With DFT (PBEsol), we obtain for a (100)-cut slab of PtSSi (thickness ≈ 9 Å, O substituted for the outermost S) an avg. NN distance r_NN of 2.088 Å, a vertical height h between the lowest and highest atoms of 6.973 Å and a nearest-neighbour distance from a substitution site to the rest of the slab of 1.655 Å.
Calculations on the (110) surface of Heusler ZrNi2In (Fm-3m) (8.8 Å film) with vdW-DF-C09 yield an electronic density of states near the Fermi level (within about 0.2 eV) of 0.716 states/eV per atom.
With DFT (PBEsol), we obtain for a neutral missing Na atom in IrNaS₂ (#164) (36 atoms/cell) a computed largest spacing between adjacent energy levels near the Fermi level of 1.070 eV and a computed gap between the highest occupied and lowest unoccupied levels of 0.000 eV.
Calculations on a BaLaSi₂(100) slab (#63) (6.8 Å slab) with HSE06 hybrid DFT yield a vacuum work function of 3.11 eV.
Calculations on an isolated sheet of BrGaS (#31) (2-layer slab) with rVV10 yield an E_vac − E_VBM of 6.61 eV.
With vdW-DF-cx, we obtain for Mo₄S₅Se₂Te (#6) a computed minimum direct energy gap of 1.403 eV.
With r2SCAN meta-GGA, we obtain for a Ga substitutional on Sn (site 1 of 2) in a sheet of Se₄Sn₃ (1/12 substitution) (remark: doubtful: the cells may differ in a second way, such as a distortion that only some of them made, so their differences needn't come from the stated change) an electronic density of states near the Fermi level (within about 0.4 eV) of 0.226 states/eV per atom.
Calculations on a (10-10)-cut slab of CrRh₂ (thickness ≈ 12 Å, Pt substituted for the outermost Rh) with DFT (PBEsol) yield an avg. NN distance r_NN of 2.504 Å, a vertical height h between the lowest and highest atoms of 10.62 Å and a nearest-neighbour distance from a substitution site to the rest of the slab of 2.551 Å.
Calculations on a (0001)-cut slab of Rh (thickness ≈ 13 Å, Pd substituted for the outermost Rh) with EV93 yield a vacuum work function of 4.36 eV.
With HISS, we obtain for a (11-20)-cut slab of GaGeMg₄Pt₂ (thickness ≈ 11 Å, indices referred to the ordered cell) (remark: doubtful) an electronic density of states near the Fermi level (within about 0.2 eV) of 0.298 states/eV per atom.
With MACE-MPA-0 (machine-learned potential), we obtain for GeNiPd₅Si₂ (#38) a V/N of 14.3 Å3/atom.
Calculations on GeLi₂RaSe₃Te (#8) with PET-MAD-S 1.6 (machine-learned potential) yield a modulus of rigidity (Hill average) of 12.32 GPa, a Young's modulus (Voigt–Reuss–Hill average) of 32.41 GPa, a frequency of the highest optical mode at Γ in the computed cell of 310.6 cm^-1, a mixing enthalpy with respect to I-42m Li₂RaGeSe₄ and I-42m Li₂RaGeTe₄ of 10.30 meV per atom, an isotropic Poisson ratio (VRH) of 0.315 and a longitudinal wave velocity of the polycrystalline aggregate of 3.068 km s⁻¹.
With r2SCAN+rVV10, we obtain for a Pd substitutional on Ni in Al₃Cu₂Ir₂Ni (#35) (1/4 substitution) (remark: doubtful: it includes the strain energy of another functional's geometry) a substitutional energy of -0.21 eV.
With DFT (PBEsol), we obtain for a Ga substitutional on Zn in O₄Y₂Zn (#12) (1/4 substitution) a computed largest spacing between adjacent energy levels near the Fermi level of 1.788 eV and a computed gap between the highest occupied and lowest unoccupied levels of 0.048 eV.
With HSE06 hybrid DFT, we obtain for Nb4Co4Ga2SbAs (I-4) a crystal density of 8.432 g cm⁻³, an avg. NN distance r_NN of 2.441 Å, a lattice constant a of 5.706 Å, a unit cell dimension c of 11.41 Å, an avg. distance from Sb to its 4 NNs of 2.489 Å and an avg. distance from As to its 4 NNs of 2.411 Å.
With BEEF-vdW, we obtain for a BaSn₂Te₃(110) slab (#26) (8.2 Å slab) an E_vac − E_VBM of 4.60 eV.